When the etch step *Al + *NH2 + HF(g) → *Al-F + NH3(g) (HF turning NH2 into NH3) on AlN(0001) surface with three quarters of its outermost Al atoms capped by NH2 and the remainder by NH3 (supercell cross-section 1.00 nm²) is calculated with r²SCAN+rVV10 (remark: the polar slab has an unscreened field), the ZPVE term in ΔEr (sep. reactants → sep. products) is 0.01 eV.

We ran r²SCAN+rVV10 on the etch step (*Si)3SiH + HF(g) + H2O(g) → (*Si)3SiF + H2(g) + H2O(g) (HF replacing H, with H2O as the proton's relay) on Si(111) with one H bonded to every outermost Si atom (1.15 nm^2 surface supercell) (remark: this method missed its lab check on barriers) and found that its activation energy from the adsorbed state is 1.12 eV, its energy of the TS referenced to the separated reactants is 0.43 eV and its energy barrier of the back reaction from the adsorbed products is 1.71 eV.

We ran transition-state theory on rev-vdW-DF2//r²SCAN+rVV10 (no better than guessing on published processes) on the initial uptake of MoO2Cl2 after the inhibitor butanal (100 Pa; a full layer wherever it stays) on bare Mo(110) vs. AlN(0001) with θ(NH2) = 0.75 and θ(NH3) = 0.25 per top Al atom (precursor partial pressure 10 Pa) (remark: this method missed its lab check on sticking probabilities; first steps on ideal surfaces, not a film's selectivity; the limits are for a further step that takes 1 s or no time; this approach missed its lab check on selectivity; uptake on AlN is rough; uptake on Mo(110) is rough) and found that its lower limit of the common logarithm of the Mo(110)-to-AlN uptake-rate ratio at 250 °C is -9.6, its lower limit of the common logarithm of the Mo(110)-to-AlN uptake-rate ratio at 400 °C is -7.3, its lower limit of the common logarithm of the Mo(110)-to-AlN uptake-rate ratio at 550 °C is -7.4, its upper end of the range of log10(rate on Mo(110) / rate on AlN) for uptake at 250 °C is -6.4, its upper end of the range of log10(rate on Mo(110) / rate on AlN) for uptake at 400 °C is -4.8 and its upper end of the range of log10(rate on Mo(110) / rate on AlN) for uptake at 550 °C is -3.7.

When the aqueous equilibrium [IrCl4(H2O)2]⁻ + Cl⁻ ⇌ [IrCl5(H2O)]²⁻ + H2O is calculated with PBE0-D3(BJ)/SMD//B3LYP-D4 with no outer waters (remark: the same calculation in ωB97M-V/SMD missed its lab check; the method's mean absolute error on like measurements is 8.8 log units), the log K for binding at 25 °C is 4.0.

We ran RPBE//rev-vdW-DF2 on N adatom on Mo(110) (remark: the same calculation in rev-vdW-DF2 missed its lab check) and found that its formation energy referenced to gas-phase NH3 and H2 is -0.59 eV.

We ran rev-vdW-DF2 on cyclo[CCCHCHCH] adsorbed on Si-terminated PtSi(011) (axes b < a < c) and found that its net charge of the adsorbed species by Bader analysis is -1.56 e, its work function shift on adsorption at 1 adsorbate per 1.58 nm² is -0.09 eV and its highest harmonic wavenumber of the adsorbate is 3130 cm-1.

When the gas-phase reaction Nb(NtBu)(NEt2)3 + SiH4 → Nb(NtBu)H(NEt2)2 + SiH3(NEt2) is calculated with transition-state theory on ωB97M-V (remark: not checked against measurements; a lower saddle may have been missed), the log10 of the pseudo-first-order rate constant in s⁻¹ at 100 Pa of co-reactant and 200 °C is -4.8, the log10 of the pseudo-first-order rate constant in s⁻¹ at 100 Pa of co-reactant and 300 °C is -3.8 and the log10 of the pseudo-first-order rate constant in s⁻¹ at 100 Pa of co-reactant and 400 °C is -3.0.

When star-C4 adsorbed on Al-terminated Al3Ta(110) (star-C4: three bare carbon atoms around a fourth) is calculated with rev-vdW-DF2 (remark: this method missed its lab check), the formation energy referenced to gas-phase CH4 and H2 is 7.40 eV.

We ran ωB97M-V//ωB97X-D3(BJ) on the gas-phase dissociative ionization e⁻ + AlMe2(CH2tBu) → AlMe(CH2tBu)⁺ + CH3 + 2 e⁻ (remark: not checked against measurements) and found that its minimum energy thermochemically required for the reaction at 0 K is 9.20 eV.

When SiMe4 adsorbed on chlorinated monoclinic HfO2(-111), with 2.3 terminal Cl and 6.9 bridging Cl per nm² (molecular adsorption, coverage 0.76 nm⁻²) is calculated with HSE06-D3//r²SCAN+rVV10 (remark: not checked against measurements), the binding energy to the surface (negative if bound) is -0.48 eV.

When the exchange reaction C2H5NO2 + [MoO3(OH)]⁻ ⇌ H2O + [MoO3(C2H4NO2)]⁻ in aq. solution (ligand, in any protonation state: acetohydroxamate) is calculated with DLPNO-CCSD(T)/CBS//B3LYP-D4 plus ωB97M-V/SMD solvation with no outer waters (remark: not checked against measurements, and ωB97M-V/SMD's mean absolute error on binding constants is 8.1 log units), the logarithm of the equilibrium constant (log_10 K) at 25 °C is 4.6.

We ran collision-limit rate theory on r²SCAN-D4//ωB97X-D3(BJ) on the gas-phase reaction AlCl3 + H2O2 → Al(OOH)Cl2 + HCl (remark: the same calculation in ωB97M-V missed its lab check on rates; no saddle was found, and the real rate may be far lower; a second search found a slower path, over a saddle) and found that its log10 of the upper-bound bimolecular rate constant in cm³/(molecule·s) at 100 °C (high-pressure limit) is -9.9, its log10 of the upper-bound bimolecular rate constant in cm³/(molecule·s) at 200 °C (high-pressure limit) is -9.8, its log10 of the upper-bound bimolecular rate constant in cm³/(molecule·s) at 300 °C (high-pressure limit) is -9.8 and its log10 of the upper-bound bimolecular rate constant in cm³/(molecule·s) at 400 °C (high-pressure limit) is -9.8.

We ran TASK on near-interfacial V_O defect with one H atom added, a-Al2O3 on a-InGaZnO4 (0.4 Å deep in a-Al2O3, measured from interface 2) (remark: one site in one model; shallow levels aren't counted; the passivant doesn't stay bonded at the defect; includes a wider rearrangement of the stack) and found that its equilibrium charge state for EF = E_VBM of a-InGaZnO4 is 3 e and its stable charge state at the CBM of amorphous InGaZnO4 is 1 e.

We ran RPBE on C-for-Si substitution at the Σ11 (113)[1-10] symmetric tilt grain boundary in cubic fluorite-type NiSi2 (one impurity atom per 0.72 nm²) (remark: not checked against measurements; the solute relaxes over 1 Å off that site) and found that its lowest segregation energy, referenced to a substitutional site in bulk NiSi2 (negative values favour segregation) is -1.82 eV.

When the aqueous etch step in which water, assisted by H3PO4, cleaves the Si-Si bond of the Si cluster model Si(OH)3-SiH3 (3 extra explicit H2O, [etchant] = 1 M, associative pathway) is calculated with PBE0-D3(BJ)/SMD//B3LYP-D4 (remark: this method missed its lab check), the reactant-complex free energy at 25 °C, referenced to the free reactants is 17.7 kJ/mol, the free energy ΔG of the reaction intermediate referenced to infinitely separated reactants (adduct, 25 °C) is 74.3 kJ/mol, the G_rel of TS2 (Si–Si scission + 3 H transfers, 25 °C, zero at isolated reactants) is 97.7 kJ/mol and the Gibbs energy ΔG of the post-reactive complex relative to the reactants at infinite separation (25 °C) is -71.0 kJ/mol.

When a surface Al atom (bonded to 4 O, and to F of the adsorbate; 1.1 Å below the adsorbate-free surface's top heavy atom) beside reacted HF (split into F (on Al) and H (on O)) on a-Al2O3 with OH coverage of 7.2 nm⁻² (adsorbed at an areal density of 0.90/nm²) is calculated with PBEsol ΔSCF on r²SCAN+rVV10 geometries (remark: its lab check passed, but had no case like this; one small patch, and a learned potential made the glass; the surface is metastable, as it has a lower form; its calibration, in a metal, may not carry over; other products may be lower), the Al 2p3/2 core-electron binding energy (CEBE) from the adsorbate-free substrate's vacuum level on a scale anchored to one measured line is 79.71 eV.